Simulation summary

Compound & Case & Functional & Remark & log₁₀[k(200 °C)/s⁻¹] & log₁₀[k(300 °C)/s⁻¹] & log₁₀[k(400 °C)/s⁻¹] \\
\hline
F out-diffusion at Si-terminated PtSi(011) & axes b < a < c, 1.3 F atoms/nm², from its most stable site up to 2.37 Å deep to that on the surface & rev-vdW-DF2 + harmonic transition-state theory & not checked against measurements; the saddle leads to a state with a displaced host atom & 0.9 & 2.9 & 4.4 \\